We ran r²SCAN on Zr$_{3}$AlN in Cmcm and found that its formation energy per atom is -1.1 eV atom⁻¹.

When Pd7Au in Fm-3m is calculated with SevenNet-0 (machine-learned potential), the formation energy per atom is 0.0 eV atom⁻¹.

We ran GGA-PBEsol on Ca6AuAg in I4/mmm and found that its formation energy per atom is -0.3 eV atom⁻¹.

We ran LDA on BiNbO4 in P-1 (remark: doubtful: it includes the strain energy of another functional's geometry) and found that its formation energy per atom is -2.5 eV atom⁻¹.

We ran SevenNet-l3i5 (machine-learned potential) on AgBiSF2 in Cmcm and found that its formation energy per atom is -1.4 eV atom⁻¹.

When Ta$_{3}$Zn$_{2}$N in P4$_{1}$32 is calculated with GGA-PBEsol, the formation energy per atom is -0.6 eV atom⁻¹.

We ran r²SCAN on Y$_{4}$Ag$_{2}$InGa in R$\bar{3}$m and found that its formation energy per atom is -0.5 eV atom⁻¹.

When Sc$_{4}$SeS$_{3}$Te$_{2}$ in Cm is calculated with LDA (remark: doubtful: it includes the strain energy of another functional's geometry), the formation energy per atom is -1.8 eV atom⁻¹.